Simulation summary

We ran r2SCAN+rVV10 on O9 Ra3 Y4 (No. 155) and found that its E_form is -3.5 eV per atom.
We ran r2SCAN+rVV10 on Al1 Cd1 S1 Sb1 (No. 160) and found that its E_form is -0.6 eV per atom.
When Na2MnGeS4 (I-4) is calculated with HSE, the E_form is -1.0 eV per atom.
When Ba2 P4 Sr1 Zn2 (No. 12) is calculated with LAK, the E_form is -1.0 eV per atom.